According to r2SCAN molecular dynamics, the recoil ejection of Ti from the surface of TiN(100) slab, bare before N was replaced by 3 Cl at 2.8 per nm² (outward kick perpendicular to the surface on the Ti atom (1 Ti-N plus 4 Ti-Cl surface bonds, 0.48 Å below the top atom), 0.71 nm² supercell at 0 K, one trajectory after 9.7 eV recoil) has a normal translational energy E_n of Ti at time 8.67 fs of 8.60 eV, a normal translational energy E_n of Ti at time 18.09 fs of 7.66 eV, a normal translational energy E_n of Ti at time 26.35 fs of 6.83 eV, a normal translational energy E_n of Ti at time 37.24 fs of 5.02 eV, a normal translational energy E_n of Ti at time 50.48 fs of 3.12 eV and a normal translational energy E_n of Ti at time 64.02 fs of 2.07 eV.